crystal & case & functional & average nearest-neighbor distance [Å] & vertical height h between the lowest and highest atoms [Å] & distance from a substituent to the closest unsubstituted atom of the slab [Å] \\
\hline
intermetallic RhPd & (110) slab, film thickness ~8 Å, {100}-oriented with respect to the parent cubic axes, Fe in place of the outermost Pd & GGA-PBEsol & 2.579 & 5.638 & 2.549 \\